PdCo2NiO4 (P2/m, no. 10), under biaxial strain of -2.25% in the (100) plane; CHGNet 0.3.0 (machine-learned potential); E_strain: 5.238 meV per atom; average in-plane normal stress (+ tensile, − compressive): -3.780 GPa